Task: estimate the RS-DDH result for C10H10Cl6IN2P in C2/m.
Answer: calculated minimum direct energy gap 4.658 eV

Task: estimate the HSE06+D3 result for C6H10Cl4N4Pt in P-1.
Answer: calculated minimum direct energy gap 4.002 eV

Q: What does HSE06 give for PbHgSe2 in P3m1?
A: The calculated minimum direct energy gap is 1.149 eV.

Q: What does CAM-B3LYP give for MgV2O2F8 in C2/m (-2% biaxial strain in the (001) plane)?
A: The calculated minimum direct energy gap is 8.859 eV.

Q: What does PBEsol give for Ca2BO3F in R-3c (on the lattice of Cd2BO3F)?
A: The calculated minimum direct energy gap is 3.984 eV.

Task: estimate the DD-RSH-CAM result for LuRhH6 in R-3m.
Answer: calculated minimum direct energy gap 3.015 eV

Task: estimate the optB88-vdW result for C6H2B2Cl2S4 in P-1 (at 2 GPa).
Answer: calculated minimum direct energy gap 3.123 eV

Task: estimate the r²SCAN result for InAl3As2P2 in Pm (on the lattice of GaAl3As2P2).
Answer: calculated minimum direct energy gap 1.779 eV